MS1 run on H₃CuZnO₃Cl (P2₁/m, monoclinic), neutral oxygen-site vacancy (V_O) (site 1 of 2), supercell of 36 atoms finished: net spin moment of the cell = 2 μB, largest spin moment on one atom = 0.698 μB
LDA run on Rb2IrO2F4 (C2/m), (110) surface, 5.2 Å film finished: density of states within about 0.2 eV of the Fermi level = 0.593 states/eV per atom, spin polarisation near the Fermi level = 98.05 %, largest spin moment on one atom = 0.396 μB
HSE12s run on zirconium tantalum tungsten carbide ZrTaW₂C₄ (P2₁/m, monoclinic) finished: density of states within about 0.4 eV of the Fermi level = 0.190 states/eV per atom
HSE06 run on Au2GeSb (Pmmn), (100) surface, 12.5 Å film finished: work function = 4.54 eV
r²SCAN+rVV10 run on PbO (P63mc), sheet, 4 layers (remark: doubtful) finished: ionization potential = 4.28 eV
r²SCAN+D3(BJ) run on ordered SnPtS₃.₅Se₀.₅ (Pm, monoclinic) finished: lattice constant a = 6.247 Å, lattice constant b = 3.627 Å, lattice constant c = 11.25 Å
SevenNet-l3i5 (machine-learned potential) run on Cs2AlF5 (P4/mmm) finished: formation energy = -3.27 eV per atom
PBEsol run on SnGe3S2Te2 (Cm) finished: lattice constant a = 7.242 Å, lattice constant b = 4.055 Å, lattice constant c = 13.38 Å, density = 5.660 g/cm³, mean distance to the nearest neighbour = 2.648 Å, mean distance from S to its 6 nearest neighbours = 2.808 Å
r2SCAN run on intermetallic Ru₄CuAl₅ (P4/m, tetragonal) finished: volume = 13.2 Å³ per atom
r2SCAN run on Zn₃Se₂S (I4̄m2, tetragonal) finished: shear modulus (Hill average) = 32.49 GPa, Young's modulus (Hill average) = 84.52 GPa, elastic constant C11 = 122.8 GPa, elastic constant C12 = 32.14 GPa, elastic constant C13 = 57.18 GPa, elastic constant C33 = 96.80 GPa
HSE06 run on intermetallic Rh₃Ni(110) (Pmmm, orthorhombic), film thickness 10.8 Å finished: density of states within about 0.2 eV of the Fermi level = 1.035 states/eV per atom
PBEsol run on intermetallic HfCo₅ (F4̄3m, cubic), copper-on-cobalt substitution (Cu_Co) (16-fold site), 1 out of 20 finished: density of states within about 0.4 eV of the Fermi level = 1.337 states/eV per atom, spin polarisation near the Fermi level = -63.70 %, net spin moment of the cell = 23.68 μB, largest spin moment on one atom = 1.635 μB
r2SCAN run on intermetallic Sr₂AgGa (P2₁/m, monoclinic) finished: lattice constant a = 6.088 Å, lattice constant b = 4.742 Å, lattice constant c = 9.060 Å
r2SCAN run on intermetallic BaPtIn₃(100) (P4/nmm, tetragonal), film thickness 9.6 Å finished: surface energy = 0.73 J/m²
LDA run on magnesium ruthenium phosphide Mg₂Ru₂P (P4/mbm, tetragonal), (100) facet, film thickness 6.0 Å (remark: doubtful) finished: density of states within about 0.2 eV of the Fermi level = 0.617 states/eV per atom
r2SCAN run on ordered In₀.₅GaAl₀.₅PN (P2, monoclinic) finished: density = 4.702 g/cm³, mean distance to the nearest neighbour = 2.104 Å, lattice constant a = 5.092 Å, lattice constant b = 5.045 Å, lattice constant c = 5.105 Å, β of the conventional cell = 91.38 °
r2SCAN run on Ga₂GeSe(110) (I4̄2d, tetragonal), film thickness 6.1 Å finished: calculated smallest direct gap = 0.525 eV
MACE-MPA-0 (machine-learned potential) run on Co2CuAl2 (Fmmm) (remark: doubtful: it relaxed to a cell whose proportions differ from the given one's by over 8%) finished: volume = 12.1 Å³ per atom
SG4 run on In₂Ga₂Al₂P₃N₃ (Pmm2, orthorhombic) finished: density of states within about 0.4 eV of the Fermi level = 0.085 states/eV per atom
LDA run on Co4B6O13 (I-43m) (remark: not the ground state) finished: largest spin moment on one atom = 2.457 μB
PBEsol+D3(BJ) run on Bi4SSe5 (Cm) finished: mean electron effective mass = 0.15 electron masses
PBEsol run on uranium copper phosphide UCu₂P₂ (P3̄m1, trigonal) finished: volume = 16.2 Å³ per atom
PBEsol run on rubidium yttrium indium chloride RbYIn₂Cl₆ (R3, rhombohedral) finished: lattice constant a = 7.725 Å, lattice constant c = 19.43 Å
r2SCAN run on iron aluminum silicide FeAl₆Si₂ (P6̄2m, hexagonal) finished: density of states within about 0.2 eV of the Fermi level = 0.300 states/eV per atom
HISS run on intermetallic Y₃PtGa₃Sn₂ (P31m, trigonal), neutral tin-site vacancy (V_Sn), supercell of 27 atoms finished: density of states within about 0.4 eV of the Fermi level = 0.356 states/eV per atom
PBEsol run on tin zinc oxide SnZnO₂ (Pm, monoclinic), neutral interstitial zinc (Znᵢ), supercell of 32 atoms finished: calculated widest gap near the Fermi level = 0.536 eV, calculated gap between filled and empty levels = 0.536 eV
r²SCAN+rVV10 run on ordered Ta₀.₆Nb₀.₄C(010) (Immm, orthorhombic), film thickness 8.9 Å finished: calculated band gap = 0.00 eV
r2SCAN run on SrAu₂SnSe₂S₂ (C2, monoclinic) (remark: doubtful: it relaxed to a cell whose proportions differ from the given one's by over 8%) finished: formation energy = -0.80 eV per atom
LDA run on Cu6Zn5Ge (P2/m) finished: density of states within about 0.4 eV of the Fermi level = 0.238 states/eV per atom
r²SCAN+rVV10 run on intermetallic BaPd₂Al₃ (P6/mmm, hexagonal), silver-on-palladium substitution (Ag_Pd), 1 out of 12 finished: substitution energy = 1.07 eV
HSE06 run on intermetallic Pt₃Ga(101) (I4/mcm, tetragonal), film thickness 4.5 Å (remark: doubtful) finished: density of states within about 0.2 eV of the Fermi level = 0.637 states/eV per atom
OFR2 run on intermetallic TiRu₂NiAl₂ (P4mm, tetragonal) finished: density of states within about 0.4 eV of the Fermi level = 0.417 states/eV per atom